r²SCAN run on Sr2Ir2In3 (C2/m) finished: minimum Ir–In interatomic distance = 2.70 Å, minimum Sr–Ir interatomic distance = 3.08 Å
r²SCAN run on Ba6Sr7Ca16 (Fm-3m) finished: minimum Sr–Ca interatomic distance = 3.77 Å, minimum Ba–Ca interatomic distance = 4.53 Å
r²SCAN run on Ti13Ir8Al9 (R3m, #160) finished: minimum Ir–Al interatomic distance = 2.50 Å, minimum Ti–Ir interatomic distance = 2.54 Å
r2SCAN+rVV10 run on CsNaLiP (R3m) finished: minimum Li–P interatomic distance = 2.67 Å, minimum Na–Li interatomic distance = 2.82 Å, minimum Cs–Na interatomic distance = 3.47 Å
r2SCAN+U run on VP4O12 (C2/m, #12) finished: minimum P–O interatomic distance = 1.44 Å, minimum V–O interatomic distance = 1.83 Å
r²SCAN run on K2TlLaO4 (P2/m, #10) finished: minimum Tl–O interatomic distance = 2.37 Å, minimum La–O interatomic distance = 2.42 Å, minimum K–O interatomic distance = 2.73 Å
r²SCAN run on YScAu2Ge2 (P3m1, #156) finished: minimum Au–Ge interatomic distance = 2.59 Å, minimum Sc–Au interatomic distance = 2.86 Å, minimum Y–Ge interatomic distance = 2.95 Å
r²SCAN run on Nb2V3Mo (R-3m, #166) finished: minimum V–Mo interatomic distance = 2.53 Å, minimum Nb–V interatomic distance = 2.97 Å
r²SCAN run on Ra2B2O5 (P-1, #2) finished: minimum B–O interatomic distance = 1.35 Å, minimum Ra–O interatomic distance = 2.69 Å
r2SCAN+rVV10 run on Na4BaSi2Se6 (C2) finished: minimum Si–Se interatomic distance = 2.28 Å, minimum Na–Se interatomic distance = 2.89 Å, minimum Ba–Se interatomic distance = 3.23 Å
r²SCAN run on AgPu(PO4)2 (P-1, #2) finished: minimum P–O interatomic distance = 1.51 Å, minimum Ag–O interatomic distance = 2.09 Å, minimum Pu–O interatomic distance = 2.20 Å
r2SCAN+rVV10 run on Bi5Se8 (F-43m) finished: minimum Bi–Se interatomic distance = 2.71 Å
r²SCAN run on Cu2TaF8 (P-3m1, #164) finished: minimum Ta–F interatomic distance = 1.91 Å, minimum Cu–F interatomic distance = 1.98 Å
r2SCAN+rVV10 run on K2CaCu2Se4 (C2/m, #12) finished: minimum Cu–Se interatomic distance = 2.39 Å, minimum Ca–Se interatomic distance = 2.87 Å, minimum K–Se interatomic distance = 3.29 Å
r2SCAN+rVV10 run on ScGaI4 (C2/m) finished: minimum Sc–I interatomic distance = 2.83 Å, minimum Ga–I interatomic distance = 3.15 Å
r²SCAN run on Zr6TiGa2 (P-62m) finished: minimum Zr–Ti interatomic distance = 2.73 Å, minimum Zr–Ga interatomic distance = 2.81 Å